CaMgSbI, Ag-for-Ca substitution in a sheet, substitution level 1/8
functional: HSE06
remark: doubtful
work function Φ: 6.36 eV

Pt3Ni, (100)-oriented slab, approximately 8 Å thick
functional: WC
work function Φ: 5.49 eV

BaAg2Al, (11-20)-oriented slab, approximately 11 Å thick, indexed in the ordered unit cell, with Au on the outermost Ag sites
functional: BLYP
work function Φ: 2.46 eV

rhombohedral Pd2NiAu (R-3m), (11-20) surface, 5.5 Å thick
functional: r2SCAN
work function Φ: 4.81 eV

Sc4Ag2ZnGa (R-3m), (11-20) surface, 9.5 Å film
functional: HISS
work function Φ: 3.84 eV

YCoSn (Pnma), (100) surface, 3.6 Å film
functional: PBEsol
work function Φ: 3.49 eV

Pt (Fm-3m), (001) surface, 9.8 Å film
functional: PBEsol
work function Φ: 5.80 eV
experimental value: Pt (Fm-3m): work function 5.3 eV (in vacuum)

cubic Pd3In (Pm-3m), (311) surface, 7.2 Å thick
functional: vdW-DF-C09
work function Φ: 4.58 eV

hexagonal RuB (ruthenium monoboride) (P63/mmc), (10-10) surface, 9.8 Å thick
functional: HSE06
work function Φ: 5.09 eV

orthorhombic Ti3TaMo8 (Immm), (001) surface, 9.5 Å thick
functional: SG4
work function Φ: 4.08 eV

monoclinic Ir8Ni3 (C2/m), (001) surface, 9.3 Å thick
functional: PBEsol
work function Φ: 4.76 eV

monoclinic AuSn2 (C2/c), (001) surface, 4.3 Å thick
functional: HISS
work function Φ: 4.28 eV